DFT results

As4 Ca2 Co1 Ni3 [C222], substitutional Fe impurity at the Ni site (4-fold site), sublattice concentration 1/9
functional: PBEsol+DMFT
largest lasting moment of a d shell in the paramagnet: 1.884 μB
largest instantaneous moment of a d shell: 2.406 μB